Relaxed structures from a DFT study of the Ga vacancy at the As core of the Frank partial of vacancy type in GaAs (F-43m)

They can include metastable forms and reference structures, such as a clean host or a free molecule. Learned potentials proposed many of the starting structures, and made any amorphous part.

The defect in the dipole's cell (As308Ga307, charge +3), relaxed in r2SCAN:
615
Lattice="21.3215 -21.2769 -1.8854 20.0624 21.2769 1.9412 0 0 16.0337" pbc="T T T"
Ga 10.282 -3.611 -0.06
Ga 26.262 -11.022 0.036
As 26.279 -8.57 0.035
Ga 21.693 -7.749 0.046
Ga 28.532 -7.618 0.011
As 33.067 -7.467 0.037
Ga 14.808 -7.39 0.035
Ga 7.865 -6.628 0.036
As 21.709 -5.304 0.042
As 28.512 -5.21 0.022
As 14.848 -4.948 0.028
Ga 24.011 -4.538 0.036
As 7.918 -4.147 0.021
Ga 30.558 -3.889 0.036
Ga 3.35 -2.947 0.024
As 24.109 -2.105 0.032
Ga 29.552 -1.701 0.032
Ga 26.377 -1.224 0.019
As 3.502 -0.462 0.028
As 37.704 -0.355 0.046
As 19.087 -18.338 0.091
Ga 21.465 -17.571 0.097
As 21.559 -15.109 0.072
Ga 23.907 -14.321 0.064
Ga 16.93 -14.094 0.07
As 23.948 -11.862 0.051
As 16.987 -11.627 0.057
Ga 19.333 -10.945 0.058
Ga 12.423 -10.4 0.066
As 19.371 -8.495 0.05
As 12.441 -7.939 0.072
Ga 35.271 -6.265 0.054
Ga 17.201 -4.348 0.054
As 35.278 -3.74 0.05
Ga 37.635 -2.852 0.054
As 17.253 -1.928 0.078
Ga 19.574 -1.178 0.054
Ga 12.692 -0.589 0.097
Ga 14.945 2.134 0.263
As 12.587 1.726 0.918
Ga 9.453 7.557 1.81
As 14.088 7.65 1.944
As 9.527 10.012 1.887
Ga 11.679 11.325 1.924
Ga 27.42 -14.267 2.038
As 27.453 -11.774 2.044
Ga 29.669 -10.624 2.018
As 29.755 -8.166 2.034
Ga 25.139 -7.755 2.041
As 8.952 -7.558 2.046
Ga 11.301 -6.969 2.047
Ga 31.891 -6.792 2.045
As 25.147 -5.307 2.04
As 11.318 -4.476 2.042
Ga 20.614 -4.456 2.05
Ga 27.411 -4.391 2.028
As 31.889 -4.284 2.042
Ga 13.727 -4.143 2.039
As 4.5 -3.825 2.025
Ga 6.885 -3.159 2.026
Ga 34.054 -2.938 2.048
As 20.699 -2.019 2.047
As 27.73 -1.96 2.031
As 13.731 -1.745 2.027
Ga 23.009 -1.246 2.04
As 7.168 -0.642 2
As 34.062 -0.31 2.039
Ga 4.799 0.331 2.011
Ga 38.942 0.457 2.047
Ga 31.872 0.994 2.028
As 23.017 1.181 2.037
Ga 25.323 1.96 2.028
As 4.956 2.832 2.02
As 32.149 3.479 2.019
Ga 7.353 3.636 2.039
Ga 34.532 4.033 2.02
As 25.307 4.367 2.018
As 18.541 4.532 2.042
Ga 27.652 4.937 2.016
Ga 20.836 5.317 2.024
As 7.333 6.2 1.952
As 34.639 6.522 2.007
As 27.723 7.371 2.001
As 20.846 7.753 1.995
Ga 30.101 7.871 2.003
Ga 23.165 8.493 1.997
Ga 16.336 8.59 1.973
As 30.118 10.332 1.992
As 23.188 10.936 1.981
As 16.304 11.027 1.956
Ga 25.529 11.617 1.985
Ga 18.613 11.872 1.966
As 25.563 14.068 1.972
As 18.636 14.326 1.955
Ga 20.976 15.112 1.963
As 21.043 17.571 1.954
As 22.661 -18.4 2.101
Ga 17.918 -17.484 2.092
As 25.09 -15.134 2.067
As 18.043 -15.002 2.077
Ga 20.4 -14.268 2.075
As 20.462 -11.805 2.064
As 13.537 -11.33 2.061
Ga 22.794 -11.032 2.056
Ga 15.888 -10.715 2.061
As 22.829 -8.576 2.05
As 15.915 -8.262 2.053
Ga 18.265 -7.631 2.057
As 18.3 -5.194 2.057
Ga 16.104 -1.092 2.069
As 16.29 1.299 2.076
Ga 18.553 2.109 2.055
Ga 13.977 5.267 2.16
As 11.566 4.729 2.634
As 12.802 1.457 3.398
As 10.826 6.875 3.7
Ga 12.879 8.27 3.92
As 12.886 10.699 3.937
As 15.145 14.246 3.947
As 17.499 17.599 3.947
As 19.965 20.88 3.941
Ga 26.252 -11.023 4.046
Ga 12.427 -10.391 4.05
As 26.272 -8.569 4.046
As 12.441 -7.933 4.029
Ga 28.511 -7.59 4.034
As 33.072 -7.477 4.049
As 28.5 -5.191 4.04
Ga 24.011 -4.539 4.048
Ga 30.556 -3.885 4.044
Ga 3.344 -2.953 4.021
As 17.27 -1.922 4.044
Ga 29.55 -1.699 4.018
Ga 19.583 -1.17 4.042
Ga 26.374 -1.23 4.044
As 3.492 -0.467 3.988
As 37.705 -0.354 4.05
Ga 1.148 0.404 3.989
As 30.533 0.501 4.037
Ga 35.353 0.514 4.034
As 26.402 1.152 4.048
Ga 21.899 2.029 4.036
Ga 15.105 2.109 4.007
As 35.604 3.048 4.029
Ga 3.72 3.668 3.995
As 28.732 4.123 4.041
As 21.929 4.461 4.029
Ga 31.12 4.483 4.035
Ga 24.236 5.203 4.038
Ga 17.452 5.361 4.05
As 31.202 6.943 4.013
Ga 33.565 7.484 4.014
As 24.274 7.632 4
As 17.439 7.786 3.995
Ga 26.614 8.285 3.985
Ga 19.741 8.598 4.002
As 26.638 10.72 3.983
As 19.747 11.042 3.977
Ga 29.011 11.255 3.994
Ga 15.126 11.771 3.958
Ga 22.076 11.806 3.983
As 22.117 14.261 3.97
Ga 24.469 14.976 3.978
Ga 17.464 15.131 3.956
Ga 19.866 18.403 3.953
As 19.09 -18.34 4.097
Ga 21.469 -17.574 4.101
As 21.558 -15.112 4.081
Ga 23.905 -14.326 4.072
Ga 16.928 -14.096 4.08
As 23.942 -11.864 4.061
As 16.985 -11.626 4.072
Ga 19.331 -10.945 4.069
As 19.37 -8.495 4.064
Ga 21.693 -7.749 4.057
Ga 14.808 -7.384 4.066
Ga 7.848 -6.635 4.051
Ga 35.273 -6.267 4.061
As 21.708 -5.304 4.057
As 14.844 -4.947 4.062
Ga 17.196 -4.341 4.058
As 7.888 -4.159 4.052
As 35.279 -3.741 4.05
Ga 10.253 -3.65 4.145
Ga 37.635 -2.851 4.062
As 24.103 -2.106 4.052
Ga 12.696 -0.85 4.077
Ga 8.221 0.111 4.127
As 19.607 1.261 4.064
As 8.548 2.609 4.069
As 15.187 4.494 4.094
Ga 11.039 2.953 4.252
As 10.333 -1.223 4.765
Ga 28.616 1.833 4.8
Ga 9.504 7.349 5.8
As 9.582 9.88 5.842
As 7.307 6.167 5.905
Ga 11.679 11.307 5.935
Ga 27.444 -14.28 6.045
As 27.465 -11.786 6.039
Ga 29.703 -10.678 5.977
As 29.77 -8.202 6.013
Ga 31.889 -6.791 6.045
Ga 27.411 -4.382 6.047
As 31.889 -4.28 6.049
As 4.459 -3.841 6.035
As 27.749 -1.955 6.045
As 34.123 -0.34 6.047
Ga 4.643 0.351 6.018
Ga 31.932 0.873 6.037
Ga 25.229 1.918 6.042
Ga 18.472 2.117 6.046
As 4.925 2.834 5.997
As 32.146 3.416 6.028
Ga 7.329 3.632 6.013
Ga 34.517 4.024 6.032
As 25.343 4.347 6.028
Ga 27.673 5.068 6.023
Ga 20.842 5.309 6.035
As 34.637 6.515 6.021
As 13.978 7.507 5.957
As 27.706 7.466 6.01
As 20.864 7.747 6
Ga 30.101 7.888 6.012
Ga 16.248 8.517 5.988
Ga 23.177 8.493 6.003
As 30.124 10.344 6.002
As 23.187 10.932 5.989
As 16.275 10.976 5.968
Ga 25.531 11.592 5.993
Ga 18.59 11.847 5.977
As 25.554 14.046 5.985
As 18.622 14.307 5.964
Ga 20.965 15.1 5.97
As 21.036 17.563 5.958
As 22.664 -18.399 6.109
Ga 17.92 -17.485 6.098
As 25.102 -15.133 6.073
As 18.043 -15.004 6.085
Ga 20.399 -14.269 6.083
As 20.462 -11.806 6.073
As 13.528 -11.307 6.069
Ga 22.793 -11.032 6.065
Ga 15.884 -10.713 6.078
As 22.831 -8.576 6.06
As 15.909 -8.258 6.079
Ga 25.139 -7.754 6.052
As 8.962 -7.566 6.053
Ga 18.259 -7.626 6.069
Ga 11.345 -7.095 6.058
As 25.149 -5.305 6.052
As 18.287 -5.189 6.068
As 11.401 -4.663 6.052
Ga 20.603 -4.456 6.061
Ga 13.743 -4.054 6.065
Ga 6.821 -3.164 6.053
Ga 34.069 -2.955 6.055
As 20.66 -2.02 6.065
As 13.88 -1.618 6.065
Ga 22.978 -1.253 6.055
Ga 16.225 -1.057 6.054
As 6.903 -0.628 6.065
Ga 38.948 0.455 6.056
As 22.946 1.174 6.052
As 16.163 1.346 6.064
As 18.545 4.541 6.057
Ga 14.004 5.071 6.123
As 12.03 3.514 6.487
As 10.342 -1.187 7.283
Ga 28.618 1.836 7.272
Ga 10.264 -3.616 7.944
Ga 12.648 -0.499 7.864
Ga 8.308 0.219 7.935
As 10.654 6.882 7.86
As 12.865 10.646 7.946
Ga 26.264 -11.026 8.049
Ga 28.534 -7.621 8.031
As 28.514 -5.213 8.041
As 7.905 -4.153 8.04
Ga 3.347 -2.947 8.042
Ga 29.552 -1.7 8.05
Ga 26.375 -1.223 8.038
As 3.489 -0.461 8.05
Ga 1.144 0.405 8.03
As 30.533 0.501 8.037
As 26.405 1.157 8.033
As 35.606 3.045 8.035
Ga 3.725 3.672 7.994
As 28.733 4.131 8.011
As 21.928 4.459 8.043
Ga 31.122 4.486 8.016
Ga 24.236 5.2 8.017
As 31.204 6.947 8.015
Ga 33.563 7.5 8.019
As 24.269 7.629 8.014
As 17.46 7.804 7.987
Ga 12.821 8.189 7.956
Ga 26.61 8.281 8.032
Ga 19.759 8.605 7.994
As 26.633 10.714 8.009
As 19.751 11.045 7.983
Ga 29.004 11.252 8.005
Ga 15.105 11.753 7.963
Ga 22.077 11.804 7.99
As 15.138 14.236 7.955
As 22.107 14.256 7.979
Ga 24.455 14.965 7.982
Ga 17.46 15.127 7.965
As 17.5 17.598 7.955
Ga 19.872 18.405 7.962
As 19.987 20.883 7.951
As 19.09 -18.339 8.104
Ga 21.469 -17.57 8.107
As 21.561 -15.109 8.087
Ga 23.909 -14.322 8.077
Ga 16.932 -14.096 8.089
As 23.95 -11.863 8.066
As 16.99 -11.628 8.079
Ga 19.334 -10.945 8.077
Ga 12.425 -10.398 8.085
As 26.281 -8.574 8.05
As 19.373 -8.494 8.07
As 12.44 -7.935 8.088
Ga 21.694 -7.749 8.065
As 33.067 -7.471 8.055
Ga 14.799 -7.354 8.083
Ga 7.859 -6.63 8.053
Ga 35.271 -6.268 8.072
As 21.709 -5.304 8.062
As 14.828 -4.897 8.089
Ga 24.011 -4.538 8.055
Ga 17.19 -4.33 8.072
Ga 30.557 -3.888 8.054
As 35.278 -3.742 8.067
Ga 37.635 -2.852 8.071
As 24.108 -2.104 8.052
As 17.235 -1.908 8.094
Ga 19.563 -1.169 8.083
As 37.705 -0.356 8.063
Ga 35.354 0.512 8.059
As 19.574 1.262 8.052
Ga 21.88 2.027 8.062
Ga 15.053 2.143 8.078
As 8.508 2.856 8.06
As 15.219 4.527 8.13
Ga 17.477 5.39 8.068
Ga 10.54 4.421 8.198
As 12.656 1.898 8.301
Ga 9.438 7.547 9.845
As 9.527 10.003 9.915
Ga 11.679 11.321 9.942
Ga 29.672 -10.633 10.047
As 11.324 -4.457 10.04
Ga 27.412 -4.39 10.043
As 4.511 -3.815 10.045
Ga 6.898 -3.137 10.047
As 27.732 -1.96 10.046
As 7.18 -0.607 10.028
Ga 4.789 0.34 10.029
Ga 31.874 0.994 10.044
As 16.209 1.306 10.048
Ga 25.312 1.961 10.048
As 4.909 2.84 10.023
As 32.15 3.479 10.035
Ga 7.266 3.683 10.017
Ga 34.534 4.033 10.037
As 25.305 4.368 10.041
Ga 27.651 4.938 10.036
As 7.301 6.223 9.961
As 34.641 6.522 10.024
As 27.723 7.372 10.02
As 14.084 7.623 9.956
As 20.846 7.751 10.013
Ga 30.101 7.874 10.022
Ga 23.165 8.491 10.015
Ga 16.335 8.582 9.987
As 30.12 10.335 10.012
As 23.186 10.933 9.999
As 16.3 11.019 9.973
Ga 25.527 11.615 10.003
Ga 18.61 11.868 9.985
As 25.559 14.064 9.99
As 18.633 14.322 9.974
Ga 20.974 15.109 9.982
As 21.041 17.569 9.974
As 22.653 -18.398 10.12
Ga 17.923 -17.487 10.108
As 25.084 -15.129 10.089
As 18.047 -15.007 10.093
Ga 20.403 -14.271 10.092
Ga 27.411 -14.26 10.069
As 20.466 -11.808 10.08
As 27.45 -11.77 10.065
As 13.539 -11.328 10.078
Ga 22.798 -11.036 10.073
Ga 15.889 -10.711 10.081
As 22.833 -8.58 10.066
As 15.918 -8.254 10.075
As 29.757 -8.173 10.056
Ga 25.142 -7.759 10.057
Ga 18.268 -7.622 10.074
As 8.961 -7.54 10.065
Ga 11.313 -6.96 10.062
Ga 31.891 -6.794 10.062
As 25.15 -5.311 10.056
As 18.297 -5.182 10.072
Ga 20.614 -4.453 10.068
As 31.89 -4.286 10.058
Ga 13.695 -3.988 10.078
Ga 34.054 -2.94 10.064
As 20.696 -2.014 10.067
As 13.624 -1.506 10.074
Ga 23.007 -1.243 10.059
Ga 16.081 -1.087 10.091
As 34.063 -0.31 10.055
Ga 38.94 0.457 10.065
As 23.001 1.185 10.059
Ga 18.521 2.112 10.066
As 18.55 4.534 10.07
Ga 14.033 5.232 10.117
Ga 20.849 5.316 10.051
As 11.612 4.633 10.486
As 10.833 6.781 11.694
Ga 12.876 8.236 11.937
As 12.88 10.676 11.948
As 12.444 -7.924 12.045
Ga 28.508 -7.587 12.049
Ga 3.349 -2.948 12.038
Ga 29.552 -1.699 12.033
As 3.498 -0.462 12.01
Ga 1.148 0.406 12.01
As 35.607 3.047 12.046
Ga 3.704 3.676 12.018
As 31.205 6.945 12.031
Ga 33.568 7.485 12.031
As 24.275 7.635 12.019
As 17.427 7.776 12.014
Ga 26.616 8.291 12.004
Ga 19.737 8.589 12.018
As 26.644 10.728 12.001
As 19.744 11.036 11.995
Ga 29.017 11.267 12.013
Ga 15.12 11.761 11.975
Ga 22.076 11.805 12
As 15.142 14.238 11.964
As 22.121 14.263 11.988
Ga 24.475 14.984 11.995
Ga 17.461 15.128 11.975
As 17.498 17.597 11.965
Ga 19.865 18.403 11.972
As 19.962 20.881 11.962
As 19.091 -18.34 12.118
Ga 21.471 -17.574 12.126
As 21.559 -15.112 12.102
Ga 23.905 -14.327 12.099
Ga 16.93 -14.102 12.094
As 23.943 -11.866 12.082
As 16.99 -11.633 12.082
Ga 26.252 -11.025 12.07
Ga 19.335 -10.947 12.083
Ga 12.433 -10.387 12.067
As 26.272 -8.571 12.065
As 19.375 -8.496 12.076
Ga 21.698 -7.752 12.071
As 33.073 -7.484 12.063
Ga 14.803 -7.351 12.068
Ga 7.879 -6.593 12.07
Ga 35.272 -6.269 12.077
As 21.713 -5.306 12.069
As 28.5 -5.189 12.055
As 14.836 -4.892 12.057
Ga 24.015 -4.54 12.062
Ga 17.199 -4.329 12.075
As 7.942 -4.093 12.076
Ga 30.557 -3.885 12.059
As 35.278 -3.742 12.067
Ga 10.33 -3.609 12.142
Ga 37.634 -2.851 12.079
As 24.109 -2.107 12.065
As 17.258 -1.904 12.06
Ga 19.58 -1.162 12.058
Ga 26.378 -1.229 12.059
As 37.704 -0.354 12.068
Ga 8.265 0.193 12.135
As 30.535 0.501 12.052
Ga 35.353 0.514 12.051
As 26.406 1.152 12.06
As 19.563 1.27 12.09
Ga 21.875 2.031 12.056
Ga 15.416 2.15 12.125
As 8.4 2.728 12.077
As 28.735 4.125 12.058
As 15.125 4.493 12.133
As 21.925 4.462 12.06
Ga 31.122 4.484 12.052
Ga 24.235 5.205 12.062
Ga 17.438 5.347 12.069
As 12.851 -0.356 12.219
Ga 10.665 3.597 12.457
As 10.47 -1.135 12.792
Ga 28.62 1.834 12.813
As 7.302 6.181 13.94
Ga 9.531 7.316 13.855
As 9.59 9.856 13.864
Ga 29.701 -10.675 13.99
As 29.769 -8.2 14.025
As 4.475 -3.829 14.05
Ga 4.666 0.353 14.032
Ga 25.232 1.919 14.05
As 4.89 2.839 14.034
As 32.148 3.415 14.044
Ga 34.519 4.023 14.048
As 25.347 4.348 14.046
Ga 27.678 5.07 14.04
As 34.639 6.514 14.037
As 13.983 7.519 13.974
As 27.709 7.469 14.027
As 20.86 7.748 14.019
Ga 30.105 7.892 14.028
Ga 16.247 8.521 14.011
Ga 23.178 8.5 14.02
As 30.129 10.35 14.018
As 23.196 10.943 14.006
As 16.277 10.977 13.985
Ga 11.682 11.297 13.951
Ga 25.544 11.612 14.01
Ga 18.59 11.847 13.995
As 25.58 14.074 14.001
As 18.625 14.308 13.981
Ga 20.968 15.103 13.987
As 21.041 17.566 13.976
As 22.666 -18.398 14.139
Ga 17.919 -17.486 14.117
As 25.107 -15.133 14.1
As 18.042 -15.005 14.102
Ga 20.398 -14.27 14.102
Ga 27.451 -14.281 14.088
As 20.462 -11.807 14.089
As 27.465 -11.786 14.064
As 13.529 -11.307 14.084
Ga 22.792 -11.033 14.084
Ga 15.886 -10.718 14.08
As 22.831 -8.576 14.077
As 15.914 -8.265 14.065
Ga 25.139 -7.753 14.069
As 8.969 -7.557 14.07
Ga 18.263 -7.629 14.077
Ga 11.351 -7.093 14.076
Ga 31.89 -6.793 14.059
As 25.15 -5.305 14.067
As 18.293 -5.191 14.076
As 11.405 -4.651 14.07
Ga 20.608 -4.459 14.071
Ga 27.411 -4.381 14.062
As 31.889 -4.281 14.064
Ga 13.738 -4.047 14.068
Ga 6.84 -3.143 14.074
Ga 34.069 -2.955 14.071
As 20.667 -2.022 14.071
As 27.751 -1.954 14.06
As 13.852 -1.57 14.123
Ga 22.984 -1.254 14.065
Ga 16.233 -1.067 14.087
As 6.961 -0.601 14.073
As 34.123 -0.341 14.064
Ga 38.948 0.455 14.074
Ga 31.933 0.872 14.054
As 22.949 1.173 14.057
Ga 18.471 2.121 14.111
Ga 7.262 3.658 14.093
As 18.509 4.542 14.095
Ga 13.868 5.088 14.135
Ga 20.821 5.31 14.06
As 16.126 1.333 14.242
As 12.054 3.445 14.372
As 10.398 -1.156 15.325
Ga 28.619 1.835 15.285
As 10.706 6.825 15.9
Ga 8.333 0.245 15.972
Ga 1.153 0.405 16.044
As 26.407 1.156 16.043
Ga 3.726 3.671 16.045
As 28.736 4.129 16.027
Ga 31.124 4.485 16.032
Ga 24.235 5.203 16.03
As 31.205 6.946 16.03
Ga 33.564 7.499 16.034
As 24.27 7.633 16.03
As 17.443 7.783 16.008
Ga 12.822 8.196 15.978
Ga 26.612 8.285 16.047
Ga 19.744 8.594 16.013
As 12.869 10.652 15.963
As 26.637 10.721 16.025
As 19.749 11.039 16
Ga 29.008 11.256 16.02
Ga 15.107 11.756 15.981
Ga 22.077 11.805 16.006
As 15.139 14.239 15.971
As 22.114 14.259 15.994
Ga 24.464 14.975 15.999
Ga 17.46 15.129 15.981
As 17.501 17.6 15.971
Ga 19.873 18.407 15.979
As 19.987 20.885 15.969
As 30.533 0.501 16.053
Ga 35.353 0.512 16.076
As 19.606 1.253 16.081
Ga 21.902 2.027 16.072
As 8.549 2.848 16.073
As 35.605 3.045 16.053
As 21.927 4.459 16.057
Ga 17.384 5.359 16.102
Ga 10.69 4.321 16.236
As 15.094 4.523 16.159
